First-principles data

formula & symmetry & method & D(E) averaged from about 0.4 eV below to about 0.4 eV above E$_F$ [states/eV per atom] \\
\hline
Al$_{12}$V & #204 & r²SCAN+SOC & 0.501 \\